First-principles data

ScAl2N3 (I-4m2) (at 10 GPa) was studied in PET-OMAD-S (machine-learned potential), where its mean atomic volume equals 11 Å^3/atom.

Within r2SCAN, ordered Hg0.5Zn0.5Se0.75Te0.25 (Pm, no. 6) (remark: doubtful: two programs disagree under PBEsol) is found to have a mean atomic volume of 27 Å^3/atom.

MgHfGeO5 (Cmc2_1, no. 36) was studied in PBEsol, where its B_0 equals 157 GPa.

Within r2SCAN, NaBiSTe (R3m) (remark: doubtful) is found to have a hole conductivity effective mass (directional harmonic mean) of 0.676 m_e.

Within PET-OMat-S (machine-learned potential), V3Mo2 (R-3m, no. 166) (at 12 GPa) (remark: without LO-TO splitting) is found to have a highest-frequency Γ mode without LO–TO splitting of 289 1/cm.

Within vdW-DF2, ordered Sr0.25Ca0.75S (P4/mmm, no. 123) (uniaxial strain ε = +1.5% along [110]) is found to have a calculated lowest direct band-gap energy E_dir of 2.580 eV.

Within HISS, CoSnCl5F (P1, no. 1) (at 0.5 GPa) is found to have a maximum atom-resolved spin moment of 2.713 μ_B.

TaPt5 (Cmmm, no. 65) was studied in r2SCAN, where its mean atomic volume equals 16 Å^3/atom.

Within PET-OMAD-S+D3(BJ) (machine-learned potential), ordered Ga0.5Al0.5As0.75Sb0.25 (C2, no. 5) (biaxial ε_∥ = -1%, (001) plane) is found to have an E_strain of 1.748 meV/atom and an average in-plane stress (tensile positive) of -1.191 GPa.

Cs2Cd2SSe2 (C2/m, no. 12) was studied in SevenNet-0+D3(BJ) (machine-learned potential) (remark: without LO-TO splitting), where its highest-frequency Γ mode without LO–TO splitting equals 287 1/cm.

Within EAM (force field), Ta2W4Mo (R-3m) (+0.8% uniaxial strain along [0001]) is found to have a lowest zone-center optical phonon frequency (negative if imaginary) of 114.2 1/cm.

LaYCo (Immm, no. 71) (at 2 GPa) was studied in PET-OMat-S (machine-learned potential), where its mean atomic volume equals 25 Å^3/atom.

YRuGa (P-62m, no. 189) (in the unit cell of ScRuGa) was studied in MS0, where its calculated bandgap energy equals 0.0 eV.

CrNi4 (I4/m, no. 87) was studied in rVV10 (remark: doubtful: it includes the strain energy of another functional's geometry), where its heat of formation equals 0.0 eV/atom.

Within PET-OMat-S (machine-learned potential), Ni3PdAg (C2/c, no. 15) is found to have a heat of formation of 0.1 eV/atom.

Zr3Ir6Fe2Co (C2/m) was studied in PET-OMat-S (machine-learned potential), where its G_H equals 106.7 GPa, its isotropic Young's modulus in the Voigt–Reuss–Hill (VRH) scheme equals 274.8 GPa, its maximum phonon frequency at Γ (simulation cell) equals 238.6 1/cm, its ΔH_mix relative to ZrIr2Co (P4/mmm) and ZrIr2Fe (P4/mmm) equals 1.443 meV/atom, its Poisson's ratio (Hill) equals 0.287 and its longitudinal sound speed in the polycrystalline material equals 4.921 km/s.

ZrZnCoAl (F-43m, no. 216) was studied in HSE06, where its lowest zone-center optical phonon frequency (negative if imaginary) equals 132.9 1/cm.

Mo2GaC (C2/m, no. 12) was studied in HSE06, where its density of states within about 0.2 eV of the Fermi energy equals 0.689 states/eV per atom and its average Fermi velocity equals 4.079 10⁵ m/s.

TiCrNiAl (F-43m, no. 216) (uniaxial strain ε = +1.2% along [001]) was studied in MACE-MPA-0 (machine-learned potential), where its lowest zone-center optical phonon frequency (negative if imaginary) equals 185.6 1/cm.

Zn2LaAs2 (P-3m1, no. 164) was studied in PBEsol, where its (ρλ)_ab equals 13.73 10⁻¹⁶ Ω m², its ρλ figure of merit for c-axis transport equals 98.50 10⁻¹⁶ Ω m², its Poisson's ratio (Hill) equals 0.325, its longitudinal sound speed in the polycrystalline material equals 4.233 km/s, its isotropic aggregate V_S equals 2.155 km/s and its Debye temperature Θ_D from the average sound velocity equals 259.2 K.

Sn2GeSi (Pmm2) (-0.75% biaxial strain in the (001) plane) was studied in r2SCAN+D3(BJ), where its density of states within about 0.2 eV of the Fermi energy equals 0.032 states/eV per atom, its E_strain equals 0.990 meV/atom and its average in-plane stress (tensile positive) equals -0.781 GPa.

Within HSE06, ordered ScTa0.5Nb0.5O4 (P2, no. 3) is found to have a B_0 of 190 GPa.

MnVF6 (R-3, no. 148) was studied in r2SCAN, where its ρ_calc equals 3.651 g/cm^3 and its average distance from each atom to its closest neighbor equals 1.890 Å.

Mo2SSe2Te (R3m) (+1.2% biaxial strain in the (0001) plane) was studied in r2SCAN+D3(BJ), where its lowest zone-center optical phonon frequency (negative if imaginary) equals 27.73 1/cm.